DFT results

1. cubic ScHgZnAl in F$\bar{4}$3m, no. 216, on the lattice of ScAgZnAl: DFT (r2SCAN) (remark: without LO-TO splitting) highest optical phonon frequency at Γ 231 cm^-1
2. rhombohedral RbAg$_{2}$RhF$_{6}$ in R$\bar{3}$, no. 148: SevenNet-l3i5 (machine-learned potential) elastic constant C$_{44}$ 11.02 GPa, isotropic Poisson ratio (VRH) 0.377, polycrystalline longitudinal sound velocity 3.164 km s⁻¹, speed of sound (shear waves, polycrystal) 1.406 km s⁻¹, Debye temperature Θ$_{D}$ from the average sound velocity 181.7 K
3. tetragonal B$_{2}$CTe in I$\bar{4}$2d, no. 122: hybrid DFT (HSE06) E$_{form}$ 0.46 eV atom⁻¹
4. orthorhombic ZrNbAl$_{2}$Ga$_{2}$ in Imm2, no. 44: hybrid DFT (HSE06) theoretical energy band gap 0.00 eV
5. hexagonal aluminum antimonide in P6$_{3}$/mmc, no. 194, +2% biaxial strain in the (0001) plane: DFT (r2SCAN) lowest zone-center optical phonon frequency (negative if imaginary) 113.0 cm^-1
6. Zr3TiIn2C2 in P3m1: PET-MAD-S 1.6 (machine-learned potential) (remark: without LO-TO splitting) highest optical phonon frequency at Γ 558 cm^-1
7. hexagonal BaPtSb in P$\bar{6}$m2, no. 187: DFT (LDA) V/N 28.1 Å3/atom
8. orthorhombic RbKPdBr$_{4}$ in Pmmm, no. 47, +3.38% shear strain between [001] and [100]: DFT-PBEsol lowest zone-center optical phonon frequency (negative if imaginary) 46.12 cm^-1
9. orthorhombic Ta$_{2}$V$_{3}$ in Fmmm, no. 69, at 12 GPa: DFT (r2SCAN) lowest zone-center optical phonon frequency (negative if imaginary) 60.21 cm^-1
10. tetragonal Au$_{3}$GaBi$_{2}$ in I4/mmm, no. 139: HSE12s theoretical energy band gap 0.00 eV
11. monoclinic Na$_{2}$BiSbSe$_{4}$ in P2/m, no. 10: DFT (r2SCAN) lowest zone-center optical phonon frequency (negative if imaginary) 17.05 cm^-1
12. Ba3P2S8 in R-3m: DFT (r2SCAN) electron band mass 0.42 mₑ